r2SCAN+U gives Nb2NiMg2O8 (C2/c, No. 15) a mean phonon frequency (Mg) of 336 cm-1, a mean phonon frequency (Ni) of 207 cm-1, a mean phonon frequency (Nb) of 257 cm-1 and a mean phonon frequency (O) of 454 cm-1.
r²SCAN predicts that strontium metagermanate (SrGeO3) (P212121, No. 19) (remark: without LO-TO splitting) has a highest zone-center phonon of 813 cm-1.
HSE06 gives NbCu2NaS4 (Ama2, No. 40) an electronic permittivity of 4.45, a refractive index of 2.11, a birefringence of 0.257, a reflectance below the gap of 0.127 and an electronic polarisability of 24.4 Å³ per formula unit.
r2SCAN+U gives FeMgTeO6 (P312, No. 149) a mean phonon frequency (Mg) of 248 cm-1, a mean phonon frequency (Fe) of 307 cm-1, a mean phonon frequency (Te) of 240 cm-1 and a mean phonon frequency (O) of 464 cm-1.